DFT results

According to DFT (r2SCAN), NaZnSnSb [P21] has a volume of 26.6 Å³ per atom.
At the r2SCAN+rVV10 level, the orthorhombic GaSb(100) surface [#55] shows an ionization energy of 4.71 eV. As measured, GaSb (F-43m) has an ionisation energy of 4.76 eV.
At the DFT (r2SCAN) level, TiCoBe2 [I4/mmm] shows a heat of formation of -0.20 eV atom⁻¹.
According to DFT (r2SCAN), the (102) surface of Mn2GaAlSi2 [P4mm] (no spin) (remark: may be polar) has a surface energy γ of 2.25 J m⁻².